DFT results

- zincblende GaAs, N-Be pair (N_{As}–Be_{Ga}), charge -1, C3v symmetry, atom: the defect's N, with 1 Be and 3 Ga as neighbours: r²SCAN on-site IFC along the stiffest principal axis (rest of the lattice fixed) 11.1 eV/Å², on-site force constant along the intermediate principal axis (all other atoms fixed) 9.98 eV/Å², smallest eigenvalue of the on-site force-constant matrix with all other atoms held fixed 9.97 eV/Å²
- C (Fd-3m), S on C's site next to S on C's site, charge -1, Cs symmetry, atom: the defect's S, with 6 C and 1 S as neighbours: r²SCAN on-site IFC along the stiffest principal axis (rest of the lattice fixed) 71.8 eV/Å², on-site force constant along the intermediate principal axis (all other atoms fixed) 43.0 eV/Å², smallest eigenvalue of the on-site force-constant matrix with all other atoms held fixed 29.9 eV/Å²
- HfO₂ (No. 29), H-H pair (Hᵢ–Hᵢ), charge -2, C1 symmetry, atom: the defect's H with the longer distance to its nearest Hf, with 3 Hf, 1 H and 4 O as neighbours: r²SCAN on-site IFC along the stiffest principal axis (rest of the lattice fixed) 9.71 eV/Å², on-site force constant along the intermediate principal axis (all other atoms fixed) 7.04 eV/Å², smallest eigenvalue of the on-site force-constant matrix with all other atoms held fixed 3.81 eV/Å², harmonic zero-point energy difference (H minus D) 72 meV
- wurtzite AlN (No. 186), Si-O pair (Si_{Al}–O_{N}), charge 0, Cs symmetry, atom: the defect's O, with 3 Al as neighbours: r²SCAN on-site IFC along the stiffest principal axis (rest of the lattice fixed) 25.9 eV/Å², on-site force constant along the intermediate principal axis (all other atoms fixed) 22.5 eV/Å², smallest eigenvalue of the on-site force-constant matrix with all other atoms held fixed 8.76 eV/Å²
- 4H-SiC, Sc-Be pair (Sc_{Si}–Be_{Si}), 4H polytype, charge -1, C1 symmetry, atom: the defect's Be, with 4 C as neighbours: r²SCAN (remark: the structure may be metastable in r2SCAN; the structure changed as it relaxed) on-site IFC along the stiffest principal axis (rest of the lattice fixed) 14.0 eV/Å², on-site force constant along the intermediate principal axis (all other atoms fixed) 12.7 eV/Å², smallest eigenvalue of the on-site force-constant matrix with all other atoms held fixed 7.34 eV/Å²
- alpha-Al2O3 (R-3c), C on O's site next to Y on Al's site, charge +3, C1 symmetry, atom: the defect's C, with 2 O, 2 Al and 1 Y as neighbours: r²SCAN on-site IFC along the stiffest principal axis (rest of the lattice fixed) 40.8 eV/Å², on-site force constant along the intermediate principal axis (all other atoms fixed) 27.6 eV/Å², smallest eigenvalue of the on-site force-constant matrix with all other atoms held fixed 12.4 eV/Å²
- h-BN (P63/mmc), Be on B's site next to N on B's site, at the measured lattice, charge 0, Cs symmetry, atom: the defect's N, with 3 N as neighbours: r²SCAN on-site IFC along the stiffest principal axis (rest of the lattice fixed) 63.0 eV/Å², on-site force constant along the intermediate principal axis (all other atoms fixed) 54.6 eV/Å², smallest eigenvalue of the on-site force-constant matrix with all other atoms held fixed 0.97 eV/Å²
- cubic Sc₂O₃, H-Mg pair (Hᵢ–Mg_{Sc}), charge 0, C1 symmetry, atom: the defect's H, with 1 O and 1 Mg as neighbours: r²SCAN on-site IFC along the stiffest principal axis (rest of the lattice fixed) 27.7 eV/Å², on-site force constant along the intermediate principal axis (all other atoms fixed) 5.07 eV/Å², smallest eigenvalue of the on-site force-constant matrix with all other atoms held fixed 3.16 eV/Å², harmonic zero-point energy difference (H minus D) 85 meV